First-principles data

* Cd2TaNbO7 (Cm): optB88-vdW (remark: doubtful: it includes the strain energy of another functional's geometry) energy of mixing from Cd2Nb2O7 and Cd2Ta2O7 in the C2/m structure -0.758 meV/atom